Calculated properties

rev-vdW-DF2//r2SCAN+rVV10 gives the reaction Ru(tmm)(CO)3 → Ru(CO)3* + tmm* (Ru(tmm)(CO)3 = tricarbonyl(trimethylenemethane)ruthenium) on 1 ML H(fcc)/Ru(0001) (surface cell area 1.01 nm²) (remark: not checked against measurements) an energy change of reaction from isolated reactants to adsorbed products of 0.62 eV.